First-principles data

## Al8Co4Sc (space group Immm, orthorhombic), Hg_{Al} defect (next to 5 Al, 4 Co and 1 Sc), 1/16 substitution
r2SCAN results
density of electronic states g(E) within roughly 0.4 eV on either side of the Fermi level: 0.647 states/eV per atom

## RhMnTiGe (space group F-43m, cubic)
r2SCAN results
K_0: 223 GPa

## BiNi2Y5 (space group Fmmm, orthorhombic), Ni_{Y}⁰ defect (14-fold site), periodic cell with 32 atoms
HSE06 results
density of electronic states g(E) within roughly 0.4 eV on either side of the Fermi level: 0.742 states/eV per atom

## Ba3LaS4 (space group P2/c), (010) surface, 8.7 Å film
vdW-DF2 results
E_vac − E_F: 1.35 eV

## VGe2 (vanadium digermanide) (space group P6_222, hexagonal), (11-20)-oriented surface, 4.0 Å thick
r²SCAN+D3(BJ)-ATM results
density of electronic states g(E) within roughly 0.2 eV on either side of the Fermi level: 0.629 states/eV per atom

## Sn6GeSi9 (space group Cm, monoclinic), B_{Si} defect (site 8 of 9), 1/27 substitution
vdW-DF3-opt2 results
remark: doubtful: it includes the strain energy of another functional's geometry
energy of substitution: 1.09 eV

## Sn2Ni(100) (space group Pnma, orthorhombic), 10.1 Å thick
PBEsol results
density of electronic states g(E) within roughly 0.2 eV on either side of the Fermi level: 0.668 states/eV per atom

## Rh2CuAl (space group Fm-3m), (110) surface, 6.3 Å film
PET-MAD-S 1.6 (machine-learned potential) results
γ_surf: 2.16 J/m²

## Ca2Pb4TeSe3S2 (space group Pmm2)
N12-SX results
strong-absorption onset (α = 10 μm⁻¹): 2.132 eV
optical reflectance for 589 nm light: 36.55 %
589 nm refractive index: 4.005
k (589 nm): 0.443
193 nm refractive index: 1.321
k (193 nm): 2.119

## MgAl2S4 (space group I-42m)
HSE06 results
K_0: 46 GPa

## YNi2CuGa4 (space group R-3m)
N12 results
density of electronic states g(E) within roughly 0.2 eV on either side of the Fermi level: 0.417 states/eV per atom

## La2RbCsO4(11-20) (space group P-6m2, hexagonal), 9.3 Å thick
N12 results
remark: doubtful: it includes the strain energy of another functional's geometry
γ_surf: 0.53 J/m²

## RhTa5 (space group Cmmm, orthorhombic), Rh_{Ta}⁰ defect (next to 2 Rh and 12 Ta), periodic cell with 36 atoms
HISS results
density of electronic states g(E) within roughly 0.4 eV on either side of the Fermi level: 0.567 states/eV per atom

## Cu3Co2Hf3 (space group P-62m, hexagonal)
HSE06 results
calculated band-gap energy: 0.00 eV

## ZrVS2Se2 (space group P2/m), sheet, 2 layers
PBEsol+DMFT results
calculated band-gap energy: 0.00 eV

## Al4Ru5Ti (space group P4/mmm, tetragonal)
r2SCAN results
average volume per atom: 13.5 A^3/atom

## ε-FeSi-type nickel monosilicide, Pb_{Ni} defect, 6.25% Pb-doped
TM results
density of electronic states g(E) within roughly 0.4 eV on either side of the Fermi level: 0.346 states/eV per atom

## ZnCu2O3(100) (space group Pmmn, orthorhombic), 5.9 Å thick
WC results
E_vac − E_F: 4.74 eV

## Zn4CuAu2 (space group R-3m, rhombohedral), Vac_{Cu}⁰ defect, 28 atoms per supercell, pure elements as reference
r2SCAN results
formation enthalpy: 0.24 eV

## ZnCoTi2 (space group P4/mmm, tetragonal)
r2SCAN results
heat of formation: -0.23 eV per atom

## La4Y2C3Se3 (space group C2/m)
PET-OMat-S (machine-learned potential) results
Hill-averaged shear modulus G_H: 46.78 GPa
Hill-averaged Young's modulus: 117.3 GPa
max. Γ phonon freq. (computed cell): 381.8 1/cm
isotropic Poisson ratio (VRH): 0.254
polycrystalline longitudinal elastic wave velocity v_l: 4.868 km/s
S-wave velocity of the polycrystalline material: 2.796 km/s

## Ca2Mg3Zn (space group P63/mmc), (10-10) surface, 10.6 Å film
OFR2 results
remark: doubtful: it includes the strain energy of another functional's geometry
γ_surf: 0.74 J/m²

## CuHf2Ge2(001) (space group C2/m, monoclinic), 8.6 Å thick
PBEsol results
density of electronic states g(E) within roughly 0.2 eV on either side of the Fermi level: 0.810 states/eV per atom

## Cr4SnS8 (space group F-43m), (001) surface, 5.0 Å film
r2SCAN results
γ_surf: 0.40 J/m²

## Al4Co2Ru3Nb (space group P4mm, tetragonal)
PBEsol results
density of electronic states g(E) within roughly 0.4 eV on either side of the Fermi level: 0.648 states/eV per atom

## FeCo5Ni12 (space group Cmmm), (010) surface, 10.5 Å film
HSE12 results
calculated band-gap energy: 0.00 eV

## SnNi2Tb2(100) (space group P4/mbm, tetragonal), 3.6 Å thick
MACE-MPA-0 (machine-learned potential) results
γ_surf: 1.13 J/m²

## Hf6PtSn (space group Pm-3)
PBEsol results
density of electronic states g(E) within roughly 0.4 eV on either side of the Fermi level: 0.934 states/eV per atom

## RuCu2Al3 (space group P4/mmm)
HSE06 results
density of electronic states g(E) within roughly 0.2 eV on either side of the Fermi level: 0.143 states/eV per atom

## IrRu3(100) (space group Imm2, orthorhombic), 5.4 Å thick
r2SCAN results
γ_surf: 3.54 J/m²

## Al2ZnCu4Ti (space group P4/mmm, tetragonal), Li_{Zn} defect, 1/4 substitution
PET-OMat-S (machine-learned potential) results
energy of substitution: -0.41 eV

## Ga2Mg4Sr(100) (space group Cmmm, orthorhombic), 9.0 Å thick
HSE06 results
remark: doubtful
density of electronic states g(E) within roughly 0.2 eV on either side of the Fermi level: 0.386 states/eV per atom